{"formula": "triclinic K2Zn(NH2)4", "sg": "P-1", "case": "CB electrons", "xc": "HSE06 + SOC", "peak τ-scaled power factor σS²/τ at room temperature [×10¹⁰ W/(m K² s)]": 2.8, "peak τ-scaled power factor σS²/τ at 600 K [×10¹⁰ W/(m K² s)]": 7.7, "peak τ-scaled power factor σS²/τ at 900 K [×10¹⁰ W/(m K² s)]": 14}
{"formula": "tetragonal Nb3Si2", "sg": "P4/mbm", "xc": "DFT-r2SCAN", "thermal expansion coefficient along the a axis at room temperature [10⁻⁶/K]": 7.1, "α_b (300 K) [10⁻⁶/K]": 7.1, "linear thermal expansion coefficient along the c axis at room temperature [10⁻⁶/K]": 5.3}